r²SCAN with HSE06 band edges run on orthorhombic BaSiO3, Fe_Si center, at the allowed chemical potentials that minimize its formation energy finished: formation energy (EF = Eg/2) = 0.64 eV
r²SCAN with HSE06 band edges run on aragonite-type BaCO3, Na_Ba center, at the allowed chemical potentials that minimize its formation energy (remark: further charges may be stable) finished: formation energy (EF = Eg/2) = -0.25 eV
r²SCAN with HSE06 band edges run on luzonite Ga3AlAs4 (P-43m), Mn on Ga's site, in the growth that favours it most finished: formation energy (EF = Eg/2) = 0.59 eV
r²SCAN with HSE06 band edges run on Zn2SiO4-III, Cl_O center, 8d (0.16, 0.55, 0.8), at the defect's most favourable chemical potentials finished: formation energy (EF = Eg/2) = 0.73 eV
r²SCAN with HSE06 band edges run on NbCsB2O6 (Pmn2_1), W_Nb center, at the allowed chemical potentials that minimize its formation energy finished: formation energy (EF = Eg/2) = -0.84 eV
r²SCAN with HSE06 band edges run on barium zirconium oxide (BaZrO3) (I4/mcm), H_i center, at the allowed chemical potentials that minimize its formation energy finished: formation energy (EF = Eg/2) = 0.81 eV
r²SCAN with HSE06 band edges run on monoclinic AlGaO3 (C2/m), Mg_Ga center, at the allowed chemical potentials that minimize its formation energy (remark: further charges may be stable) finished: formation energy (EF = Eg/2) = 1.23 eV
r²SCAN with HSE06 band edges run on BaTi2O5 (Pnma), interstitial Ti, in the growth that favours it most (remark: further charges may be stable) finished: formation energy (EF = Eg/2) = -1.91 eV
r²SCAN+rVV10 with HSE06 band edges run on ordered In0.875Ga0.125P (F-43m), Mn_Ga center, at the allowed chemical potentials that minimize its formation energy finished: formation energy (EF = Eg/2) = 0.67 eV
r²SCAN with HSE06 band edges run on AlScO3 perovskite, Sc_i center, at the allowed chemical potentials that minimize its formation energy (remark: further charges may be stable) finished: formation energy (EF = Eg/2) = 4.47 eV
r²SCAN with HSE06 band edges run on Sr2Hf3O8 (C2/m), Sr on Hf's site, site 4h at 0 0.26 0.5, in the growth that favours it most finished: formation energy (EF = Eg/2) = 1.18 eV
r²SCAN with HSE06 band edges run on Sn7GeO16 (Immm), Cl on O's site, site 8l at 0 0.19 0.38, in the growth that favours it most (remark: further charges may be stable) finished: formation energy (EF = Eg/2) = 1.04 eV
r²SCAN with HSE06 band edges run on Cd2Na3AsO6 (C2/m), As_i center, at the allowed chemical potentials that minimize its formation energy finished: formation energy (EF = Eg/2) = 0.81 eV
r²SCAN with HSE06 band edges run on BaY2O4 (Pnma), interstitial Ba, in the growth that favours it most finished: formation energy (EF = Eg/2) = 3.53 eV
r²SCAN with HSE06 band edges run on ordered MgSe0.5S0.5 (P3m1), Mn_Mg center, Wyckoff 1b, x = 1/3, y = 2/3, z = 0.48, at the chemical potential limit most favourable to the defect finished: formation energy (EF = Eg/2) = 0.06 eV
r²SCAN with HSE06 band edges run on zinc indium gallium oxide (ZnInGaO4) (R3m), B_i center, at the allowed chemical potentials that minimize its formation energy (remark: further charges may be stable) finished: formation energy (EF = Eg/2) = -0.77 eV
r²SCAN with HSE06 band edges run on monoclinic HfO2 (P2_1/c), Ho_Hf center, at the allowed chemical potentials that minimize its formation energy finished: formation energy (EF = Eg/2) = -0.25 eV
r²SCAN with HSE06 band edges run on bismuth vanadium oxide (BiVO4) (Pbcn), Si_V center, at the allowed chemical potentials that minimize its formation energy finished: formation energy (EF = Eg/2) = 0.69 eV
r²SCAN+rVV10 with HSE06 band edges run on Ba5P2O2 (Ima2), V_O center, 4a (0, 0, 0.4), allowed μi giving the lowest defect ΔHf finished: formation energy (EF = Eg/2) = 0.00 eV
r²SCAN with HSE06 band edges run on BaSiN2 (Cmce), Ba_i center, at the allowed chemical potentials that minimize its formation energy (remark: further charges may be stable) finished: formation energy (EF = Eg/2) = 6.22 eV
r²SCAN with HSE06 band edges run on columbite-type V2ZnO6, Zn_i center, at the allowed chemical potentials that minimize its formation energy finished: formation energy (EF = Eg/2) = 0.93 eV
r²SCAN with HSE06 band edges run on R-Nb2O5 (C2/m), Hf_Nb center, at the allowed chemical potentials that minimize its formation energy finished: formation energy (EF = Eg/2) = 1.30 eV
r²SCAN with HSE06 band edges run on BaMoO3(SeO3) (P21/c), V on Mo's site, in the growth that favours it most finished: formation energy (EF = Eg/2) = 0.85 eV
r²SCAN with HSE06 band edges run on lanthanum gallium tin oxide (La3Ga5SnO14) (P321), Sb_Sn center, at the allowed chemical potentials that minimize its formation energy (remark: By its imaginary polar vibration the perfect crystal would distort at 0 K, and these numbers are for the undistorted form) finished: formation energy (EF = Eg/2) = -0.97 eV
r²SCAN with HSE06 band edges run on Ti3O3N2 (Cm), H_i center, at the allowed chemical potentials that minimize its formation energy finished: formation energy (EF = Eg/2) = 0.09 eV
r²SCAN with HSE06 band edges run on gallium vanadium oxide (GaVO4) (C2/m), Si_V center, at the allowed chemical potentials that minimize its formation energy finished: formation energy (EF = Eg/2) = 2.32 eV
r²SCAN with HSE06 band edges run on SrGeTeO6 (P312), Pr_Sr center, at the allowed chemical potentials that minimize its formation energy (remark: further charges may be stable) finished: formation energy (EF = Eg/2) = -0.54 eV
r²SCAN with HSE06 band edges run on MgBa3Sb2O9 (P6_3/mmc), W_Sb center, at the allowed chemical potentials that minimize its formation energy finished: formation energy (EF = Eg/2) = -0.16 eV
r²SCAN with HSE06 band edges run on scheelite-type MoBaO4, vanadium substituting for Mo, at the allowed chemical potentials that minimize its formation energy finished: formation energy (EF = Eg/2) = 0.79 eV
r²SCAN with HSE06 band edges run on SnHfSi2O7 (C2), vanadium substituting for Hf, at the allowed chemical potentials that minimize its formation energy finished: formation energy (EF = Eg/2) = -0.23 eV
r²SCAN with HSE06 band edges run on Zn2SrBaO2Se2 (P3m1), La_Ba center, at the allowed chemical potentials that minimize its formation energy (remark: further charges may be stable) finished: formation energy (EF = Eg/2) = -0.55 eV
r²SCAN with HSE06 band edges run on KBOF2 (P2_1/c), F_O center, Wyckoff 4e, fractional coordinates (0.2, 0.14, 0.3), defect formation energy minimized over allowed chemical potentials finished: formation energy (EF = Eg/2) = 0.78 eV